| formula | space group | theory | bulk modulus [GPa] |
|---|---|---|---|
| TeSeO4 | Ima2 | DFT (r2SCAN) | 35 |
| Ag16Hg8CoSi7O32 | P1 | DFT (r2SCAN) | 54 |
| ZnMnGe2O6 | C2/c | r2SCAN+U | 83 |
| Ag2CdSiTeSe3 | Cm | r2SCAN+rVV10 | 48 |
| RbCu4Se3 | P4/mmm | r2SCAN+rVV10 | 49 |
| BaYCuSe3 | Cmcm | r2SCAN+rVV10 | 53 |
| AgBiCl4 | C2/c | DFT (r2SCAN) | 8 |
| Rh4Cu | R-3m | DFT (r2SCAN) | 253 |